NbSbO$_{4}$ [P$\bar{1}$, #2] was studied in r2SCAN, where its net magnetization equals 0.0 μB/atom. Within r2SCAN, Li$_{6}$MgBr$_{6}$Cl$_{2}$ [Fm$\bar{3}$m, #225] is found to have a net magnetization of 0.0 μB/atom. Rb$_{2}$InAlF$_{6}$ [P$\bar{1}$, #2] was studied in r2SCAN+rVV10, where its net magnetization equals 0.0 μB/atom. Within r2SCAN, Ba$_{2}$PtHg [Fm$\bar{3}$m, #225] is found to have a net magnetization of 0.0 μB/atom. DyAlO$_{3}$ [P6$_{3}$/mmc, #194] was studied in r2SCAN (remark: 4f moments left out), where its net magnetization equals 0.0 μB/atom. Ba4Bi3 [I-43d] was studied in r2SCAN+rVV10, where its net magnetization equals 0.0 μB/atom. SrSc2S4 [Pnma] was studied in r2SCAN, where its net magnetization equals 0.0 μB/atom. RbCuTiTe$_{3}$ [C222$_{1}$, #20] was studied in r2SCAN, where its net magnetization equals 0.0 μB/atom. Within r2SCAN+rVV10, ThCr2Si2-type SrPd2Sb2 [I4/mmm] is found to have a net magnetization of 0.0 μB/atom. Within r2SCAN, Cd3Be(SCN)8 [P1] is found to have a net magnetization of 0.0 μB/atom. LiLa$_{4}$Y [P6$_{3}$/mmc, #194] was studied in r2SCAN, where its net magnetization equals 0.0 μB/atom. K2NaMgP [P4/nmm] was studied in r2SCAN+rVV10, where its net magnetization equals 0.0 μB/atom. Within r2SCAN, SrCu$_{2}$O$_{2}$ [I4$_{1}$/amd, #141] is found to have a net magnetization of 0.0 μB/atom. Within r2SCAN+rVV10, Cd$_{2}$SiTe$_{4}$ [I$\bar{4}$, #82] is found to have a net magnetization of 0.0 μB/atom. Within PBEsol, CaSiN2 [I-42d] is found to have a net magnetization of 0.0 μB/atom. CsCl-type SnSb was studied in r2SCAN, where its net magnetization equals 0.0 μB/atom.